At the r2SCAN meta-GGA level, BaB8C2N6 (No. 58) shows a volume per atom of 13.8 Å3/atom.

At the r2SCAN+rVV10 level, KAl4O2N3 (No. 115) shows a volume per atom of 11.4 Å3/atom.

At the r2SCAN+rVV10 level, Np2Te3 (R-3m) shows a volume per atom of 36.8 Å3/atom.

At the HSE06 hybrid DFT level, RhSn10Ge4SbO32 (P1) shows a volume per atom of 11.2 Å3/atom.

According to r2SCAN meta-GGA, Sc4Sn2N3 (No. 164) has a volume per atom of 15.6 Å3/atom.

According to r2SCAN+U, K16CoMo7O30(O2) (No. 6) has a volume per atom of 18.1 Å3/atom.

At the r2SCAN meta-GGA level, Be31InPTe31 (No. 1) shows a volume per atom of 22.8 Å3/atom.

At the r2SCAN+rVV10 level, Cu2CdSiSe4 (No. 111) shows a volume per atom of 22.2 Å3/atom.